[B2GP-PLYP-D3(BJ)//ωB97X-D3(BJ)] the gas-phase dissociative ionization e⁻ + Zn(OAc) → Zn + OAc⁺ (rearranged) + 2 e⁻ (remark: not checked against measurements): thermochemical threshold at 0 K = 9.68 eV
[r²SCAN-D4//ωB97X-D3(BJ)] gas-phase dissociative electron attachment e⁻ + Ta(NMe2) → Ta⁻ + NMe2 (remark: not checked against measurements; an atom's spin-orbit lowering may be too small): thermochemical threshold at 0 K = 3.48 eV
[CCSD(T)//ωB97X-D3(BJ)] BeH + H⁻ channel of DEA to gaseous BeH₂ (remark: not checked against measurements): thermochemical threshold at 0 K = 3.27 eV
[r²SCAN-D4//ωB97X-D3(BJ)] gas-phase dissociative electron attachment e⁻ + Mg(NHMe)2 → Mg(NHMe)⁻ + NHMe (remark: not checked against measurements): thermochemical threshold at 0 K = 1.91 eV